Calculated properties

V₅Ni (Cmmm, No. 65) / MEAM (force field) / G_VRH 73.68 GPa / VRH Young's modulus 194.0 GPa / Poisson's ratio from the Hill-averaged bulk and shear moduli 0.317 / polycrystalline longitudinal sound velocity 6.461 km s⁻¹ / S-wave velocity of the polycrystalline material 3.346 km s⁻¹ / Debye temperature (elastic) 472.1 K
Ti₅VRh₆ (Immm, No. 71), (001) surface, slab thickness = 18.1 Å / BEEF-vdW (remark: doubtful: it includes the strain energy of another functional's geometry) / γ_surf 2.10 J m-2
CdZnS2 (Pmn21), (110) surface, 6.8 Å film / r²SCAN / EA 3.84 eV
MoCr₈, slab cut parallel to the (101) plane, ~8 Å thick ({310} of the parent cubic lattice) / GGA-PBEsol / E_vac − EF 4.18 eV
Hf5Zn (Cmmm), (010) surface, 6.5 Å film / r²SCAN+SOC / E_vac − EF 3.84 eV
InAl2P2Sb (I-4m2) / mBEEF / calculated direct gap Eg,dir 1.511 eV
Fe5Co3PdNi (P4mm) / GGA-PBEsol / bulk modulus 210 GPa
PdAuAg₆ (P-6m2, No. 187), neutral Au-on-Ag antisite defect (Au(Ag)) (site 1 of 2), 24-atom simulation cell, with respect to the elemental phases / rMS-RPBEl (remark: doubtful: it includes the strain energy of another functional's geometry) / defect formation energy -0.13 eV